Task: estimate the r²SCAN molecular dynamics result for the recoil ejection of SiF from the surface of Si(110), with one H on each top Si atom, then modified (H replaced by F: 2.4 per nm²) (kick along the outward normal to the group SiF as a whole, which has 3 Si-Si bonds to the surface and whose Si lies 1.31 Å below the highest atom, 1.25 nm² cell at 0 K, one trajectory after a recoil of 10.07 eV).
Answer: m(SiF) within the atomic spheres at t = 92.09 fs 0.14 μ_B and m(SiF) within the atomic spheres at t = 119.09 fs 0.28 μ_B